Calculated properties

Compound	System	Theory	Remark	Result
the reaction CH2CH* → CH2* + CH* on Al/Ni-terminated NiAl(110)	-	optB88-vdW//rev-vdW-DF2	not checked against measurements	reaction energy (each species adsorbed separately) 0.54 eV
β-Si₃N₄(0001) functionalized with Si-H (6.0 nm⁻²) and NH (6.0 nm⁻²)	reaction N-H* + HfCl4 → N-HfCl3* + HCl, 1.50 nm² supercell	optB88-vdW//r²SCAN+rVV10	not checked against measurements; the gaseous product is hardly bound there	reaction energy (from the separated reactants to the adsorbed products) 0.71 eV
the reaction H2O* + O* → 2 OH* on Al-terminated Al3Ti(110)	-	RPBE//rev-vdW-DF2	not checked against measurements	reaction energy (each species adsorbed separately) -0.26 eV
a-TiO₂ with an OH site density of 4.1 sites/nm²	reaction Hf(NMe2)4 → Hf(NMe2)3* + NMe2* (Hf(NMe2)4 = tetrakis(dimethylamido)hafnium), 1.46 nm² supercell	HSE06-D3(BJ)//r²SCAN+rVV10	not checked against measurements; one patch of a glass that a learned potential made	reaction energy (from the separated reactants to the adsorbed products) -1.67 eV
reaction Ru(cyclo[CCHCHCHCHCH])(chd)* → Ru(chd)* + cyclo[CCHCHCHCHCH]* on Al-terminated RuAl(100)	chd: 1,3-cyclohexadiene	r²SCAN+rVV10//rev-vdW-DF2	this method puts whole depositions too far uphill	reaction energy (each species adsorbed separately) 0.34 eV
the reaction cyclo[C(CHC)CHCHCHCH]* → CHCHCHC(CH)CHC* on Rh(111) precovered with 4.0 CO per nm²	1.01 nm² cell	rev-vdW-DF2	not checked against measurements	reaction energy (each species adsorbed separately) 0.66 eV
bare (100)-oriented Si surface reconstructed into a p(2×2) pattern of tilted dimers	reaction PCl3 → PCl* + Cl* + Cl*, 1.18 nm² supercell	optB88-vdW//r²SCAN+rVV10	not checked against measurements	reaction energy (from the separated reactants to the adsorbed products) -3.74 eV
SiHCH₃(ads) → CH₃(ads) + SiH(ads) on δ-Ni₂Si(100) with Ni termination, axes b < a < c	-	optB88-vdW//rev-vdW-DF2	not checked against measurements	reaction energy (each species adsorbed separately) 0.47 eV
Ir(CH₂CHCH₂)(CO)* dissociation into Ir(CO)* and CH₂CHCH₂* on Ir(111)	-	optB88-vdW//rev-vdW-DF2	this method puts whole depositions too far uphill	reaction energy (each species adsorbed separately) 0.28 eV
surface reaction SiClOC(CH₃)(CHC(CH₃)(O))(ads) → SiOC(CH₃)(CHC(CH₃)(O))(ads) + Cl(ads) on IrSi(011) with Si termination (b < a < c setting)	-	optB88-vdW//rev-vdW-DF2	not checked against measurements	reaction energy (each species adsorbed separately) 0.37 eV
the reaction Cu(CH3N(CH3)CH2CH(CH2)O)(dmap)* → Cu(dmap)* + CH3N(CH3)CH2CH(CH2)O* on Al-terminated θ-CuAl2(001)	dmap: 1-dimethylamino-2-propoxide	RPBE//rev-vdW-DF2	this method puts whole depositions too far uphill; a bond is so stretched that an adsorbate may be little more than its pieces; the surface itself rearranges	reaction energy (each species adsorbed separately) -1.45 eV
bare Ru(0001)	reaction Ru(tmm)(CO)3 → C7H5O3Ru* + H* (by C-H scission; Ru(tmm)(CO)3 = tricarbonyl(trimethylenemethane)ruthenium) at a full inhibitor layer of pivalic acid (bound by tBuCOOH → C5H9O2* + ½ H2; 3.8 per nm²), 1.57 nm² cell	rev-vdW-DF2//r²SCAN+rVV10	not checked against measurements; the inhibitors move aside, over an unknown barrier	reaction energy (from the separated reactants to the adsorbed products) 0.35 eV
borophosphosilicate glass with three B and two P to 14 Si (modelled as Si28B6P4O75)	reaction P=O + HF → P(F)-OH of one molecule with one P=O bond, at one 1.45 Å bond picked as typical, with the attacked P bonded to O at 1.45, O at 1.57, O at 1.57 and O at 1.58 Å, and the double bond's O to P at 1.45 Å, the 2nd of 2 such	PBE0-D3(BJ) on r²SCAN+rVV10 geometries	the same calculation in r2SCAN+rVV10 missed its lab check on reaction energies; the glass is a bond-switching model	reaction energy (from the free gas and the empty glass, negative if favourable) -0.26 eV
a-Al₂O₃ with an OH site density of 7.2 sites/nm²	reaction O-H* + AlMe2(OiPr) → O-AlMe(OiPr)* + CH4 (AlMe2(OiPr) = isopropoxodimethylaluminium), 1.11 nm² supercell	HSE06-D3(BJ)//r²SCAN+rVV10	not checked against measurements; one patch of a glass that a learned potential made; the slab has a lower form	reaction energy (from the separated reactants to the adsorbed products) -3.39 eV; reaction energy (from the separated reactants to the separated products) -3.25 eV; desorption energy of the gaseous product 0.14 eV
fragmentation of adsorbed SiI₃CH₃ into CH₃ and SiI₃ adspecies on Si-terminated Mo₃Si(110)	-	optB88-vdW//rev-vdW-DF2	not checked against measurements	reaction energy (each species adsorbed separately) -0.05 eV
reaction AlCpI2* → AlCpI* + I* on Al-terminated γ-TiAl(110)	-	r²SCAN+rVV10//rev-vdW-DF2	this method puts whole depositions too far uphill; the slab's lower magnetic state isn't used	reaction energy (each species adsorbed separately) -0.32 eV
conversion of surface-bound Al(CH₃)₃ and MoO₂Br₂ into surface-bound Al(CH₃)₃Br and MoO₂Br on Mo(321)	-	optB88-vdW//rev-vdW-DF2	this method puts whole depositions too far uphill	reaction energy (each species adsorbed separately) 0.72 eV
CH₃C* → CH₃* + C* step on the tetragonal MoSi₂(112) surface with Si termination	-	RPBE//rev-vdW-DF2	not checked against measurements; the surface itself rearranges	reaction energy (each species adsorbed separately) 0.44 eV
the reaction CH3NC(CH3)NCH2O* → CH3NC(CH3)NCHO* + H* on Cu(111)	-	rev-vdW-DF2	not checked against measurements	reaction energy (each species adsorbed separately) -0.34 eV
SiI₃N(C(CH₃)(NCH₃))(CH₃)(a) fragmentation to SiI₂N(C(CH₃)(NCH₃))(CH₃)(a) + I(a) on (111)-oriented NiSi₂ with a terminating layer of Si	-	rev-vdW-DF2	not checked against measurements; a lower, chelated state may have been missed	reaction energy (each species adsorbed separately) -1.61 eV
bare W(110)	reaction HfCp(NMe2)3 → C11H22HfN3* + H* (by C-H scission; HfCp(NMe2)3 = (cyclopentadienyl)tris(dimethylamido)hafnium) at a full inhibitor layer of butanethiol (bound by BuSH → C4H9* + S* + ½ H2; 2.7 per nm²), 1.48 nm² cell	r²SCAN+rVV10	not checked against measurements; the inhibitors move aside, over an unknown barrier	reaction energy (from the separated reactants to the adsorbed products) -0.42 eV
methylated amorphous SiO2 (a model of SiOCH), with 2.8 Si-CH3 and 1.4 OH per nm²	reaction O-H* + Hf(NMe2)4 → O-Hf(NMe2)3* + HNMe2 (Hf(NMe2)4 = tetrakis(dimethylamido)hafnium) at a full inhibitor layer of acetic acid (bound by AcOH + OH* → C2H3O2* + H2O; 0.7 per nm²), 1.45 nm² cell	HSE06-D3(BJ)//r²SCAN+rVV10	not checked against measurements; one patch of a glass that a learned potential made; the slab may have a lower form	reaction energy (from the separated reactants to the adsorbed products) -1.58 eV; reaction energy (from the separated reactants to the separated products) -0.94 eV
the reaction CH3N(C)CH2CH2N(C)CH3* → CH3N(C)CH2CH2N(C)CH2* + H* on Al/Co-terminated CoAl(110)	-	RPBE//rev-vdW-DF2	not checked against measurements	reaction energy (each species adsorbed separately) 0.57 eV
reaction cyclo[CH2CHCHCHCHCH]* → C6H6* + H* on Ru/Si-terminated CsCl-type RuSi(110)	-	rev-vdW-DF2	not checked against measurements	reaction energy (each species adsorbed separately) -0.01 eV
amorphous HfO2 with 6.7 OH per nm²	reaction HfCpCl3 → Hf(C5H5)Cl2* + Cl* (HfCpCl3 = trichloro(cyclopentadienyl)hafnium), 1.19 nm² cell	rev-vdW-DF2//r²SCAN+rVV10	not checked against measurements; one patch of a glass that a learned potential made	reaction energy (from the separated reactants to the adsorbed products) -1.69 eV
surface reaction SiF₂I* → SiF₂* + I* on the Si-terminated PtSi(011) surface (axes b < a < c)	-	rev-vdW-DF2	not checked against measurements	reaction energy (each species adsorbed separately) -0.44 eV
the reaction AlH3Cl* + RhCl2* → AlH2Cl* + RhHCl2* on Al/Rh-terminated RhAl(110)	-	optB88-vdW//rev-vdW-DF2	this method puts whole depositions too far uphill	reaction energy (each species adsorbed separately) -0.07 eV
otherwise H-covered Si(001)-2×1	reaction Cl* + H* → HCl(g) (recombinative desorption) at the two atoms of one dimer (Si-Cl and C-H), 2.36 nm² cell	RPBE//r²SCAN+rVV10	not checked against measurements	reaction energy (to the separated products) 2.70 eV; reaction energy (to the adsorbed products, before desorption) 2.64 eV; desorption energy of the gaseous product 0.06 eV
the reaction SiClF2* → SiF2* + Cl* on Si-terminated C54-TiSi2(111)	-	rev-vdW-DF2	not checked against measurements	reaction energy (each species adsorbed separately) 0.20 eV
Si₄O₅N₂ in non-crystalline form	reaction Si-O + HF → Si-F + H-O of one molecule with one Si-O bond, at one 1.65 Å bond selected for a low product energy, attacked Si coordinated by 2 O and 2 N, leaving O by 2 Si, Si–O–Si angle 91°	r²SCAN+rVV10	this method missed its lab check on reaction energies; a learned potential made the glass; the attacked bond doesn't fully break	reaction energy (from the free gas and the empty glass, negative if favourable) -1.60 eV
the reaction Mo((CH3)3CNH)(NH3)* → Mo((CH3)3CNH2)(NH2)* on Mo/N-terminated β-Mo2N(001)	-	RPBE//rev-vdW-DF2	this method puts whole depositions too far uphill	reaction energy (each species adsorbed separately) -0.40 eV
a-SiOCN containing 11 at.% H (Si₄₀O₄₀N₁₈C₁₀H₁₄ cell)	reaction Si-N + HF → Si-F + H-N of one molecule with one Si-N bond, for one 1.73 Å bond between the attacked Si (bound to 3 O, 1 N) and the leaving N (bound to 1 H, 2 Si, at 116° and 116° to the bond), selected for a low-energy transition state	rev-vdW-DF2 on r²SCAN+rVV10 geometries	the same calculation in r2SCAN+rVV10 missed its lab check on reaction energies; the glass is a bond-switching model	reaction energy (from the free gas and the empty glass, negative if favourable) -0.42 eV